Compound & Case & Functional & Interatomic distance R(Ir-C) for the bond cleaved during the reaction [Å] & Bond order (Mayer) of the Ir–C bond broken on going from reactants to products & Interatomic distance R(H-Si) for the bond cleaved during the reaction [Å] & Bond order (Mayer) of the H–Si bond broken on going from reactants to products & Ir–Si distance (bond formed in the reaction) [Å] & Bond order (Mayer) of the Ir–Si bond formed on going from reactants to products \\
\hline
product complex of the gas-phase silylation Ir(cod)Cp + SiH4 → Ir(SiH3)(cod) + CpH & singlet; cod: 1,5-cyclooctadiene & ωB97X-D3(BJ) & 2.16 & 2.23 & 2.60 & 0.00 & 2.39 & 0.83 \\